Calculated properties

We ran DFT-PBEsol on the (100) surface of TiGaSb [Fdd2] (6.6 Å film) and found that its electronic DOS in a window of about ±0.2 eV centered on the Fermi energy is 0.912 states/eV per atom.
We ran DFT-PBE on a (11-20)-oriented film of WTiC2 (about 8 Å thick ({110} on the underlying cubic axes), with Zr for the outermost Ti) and found that its electronic DOS in a window of about ±0.2 eV centered on the Fermi energy is 0.466 states/eV per atom.
When In2AgSn(110) [P4/mmm, #123] (9.4 Å film) is calculated with DFT-PBE, the electronic DOS in a window of about ±0.2 eV centered on the Fermi energy is 0.565 states/eV per atom.
When NbMo(010) [Cmmm, #65] (11.4 Å film) is calculated with PW91, the electronic DOS in a window of about ±0.2 eV centered on the Fermi energy is 0.841 states/eV per atom.
We ran DFT-PBEsol on GePbCSn(11-20) [P3m1, #156] (6.1 Å film) and found that its electronic DOS in a window of about ±0.2 eV centered on the Fermi energy is 0.518 states/eV per atom.
When the (100) surface of CeIr2P2 [P4/nmm] (4.1 Å film) is calculated with DFT-PBEsol, the electronic DOS in a window of about ±0.2 eV centered on the Fermi energy is 1.192 states/eV per atom.
We ran WC on K2PbSiTe4(010) [C2/m, #12] (10.5 Å film) and found that its electronic DOS in a window of about ±0.2 eV centered on the Fermi energy is 0.354 states/eV per atom.
When RhCu [P-6m2, #187] is calculated with DFT (LDA), the electronic DOS in a window of about ±0.2 eV centered on the Fermi energy is 1.518 states/eV per atom and the average Fermi velocity is 2.620 10⁵ m/s.
We ran DFT-PBEsol on iron monoboride(001) [Cmcm, #63] (8.9 Å film) and found that its electronic DOS in a window of about ±0.2 eV centered on the Fermi energy is 0.779 states/eV per atom, its spin polarization near the Fermi level is -52.44 % and its max. atomic spin moment ms is 1.652 μ_B.
When FeB-type hafnium monosilicide(100) (6.8 Å film) is calculated with DFT-PBEsol, the electronic DOS in a window of about ±0.2 eV centered on the Fermi energy is 0.471 states/eV per atom.
When the (11-20) surface of NbP [P-6m2] (4.9 Å film) is calculated with PBEsol+SOC, the electronic DOS in a window of about ±0.2 eV centered on the Fermi energy is 1.030 states/eV per atom.
When a nanosheet of TaWSe4 [Pmmn, #59] (1 layer) is calculated with PBE+D3(BJ), the electronic DOS in a window of about ±0.2 eV centered on the Fermi energy is 0.566 states/eV per atom.
When SrGa2Al2(010) [C2/m, #12] (8.8 Å film) is calculated with DFT-PBE (remark: doubtful), the electronic DOS in a window of about ±0.2 eV centered on the Fermi energy is 0.436 states/eV per atom.
We ran optB88-vdW on TaNbAsP(010) [Imm2, #44] (10.2 Å film) and found that its electronic DOS in a window of about ±0.2 eV centered on the Fermi energy is 0.546 states/eV per atom.
When Ti2Mo3 [C2/m] is calculated with DFT (LDA), the electronic DOS in a window of about ±0.2 eV centered on the Fermi energy is 1.031 states/eV per atom.
When 1T-TiSe2 [P-3m1] is calculated with DFT (LDA), the electronic DOS in a window of about ±0.2 eV centered on the Fermi energy is 0.332 states/eV per atom and the average Fermi velocity is 4.293 10⁵ m/s.